First-principles data

crystal, theory, remark, result
gas-phase reaction TaCl2 → TaCl + Cl, a collision-limit estimate on ωB97M(2)//PBE0-D3(BJ), not checked against measurements; a ground state's spin is unsure; spin-orbit coupling is treated only roughly; the program warned about an electronic state, "log10(k∞,max/s⁻¹) at 200 °C -42.6; log10(k∞,max/s⁻¹) at 300 °C -32.3; log10(k∞,max/s⁻¹) at 400 °C -25.1"
the gas-phase dissociation GeHF → GeF + H, r2SCAN-D4//ωB97X-D3(BJ), not checked against measurements, bond dissociation energy (BDE) at 0 K 2.76 eV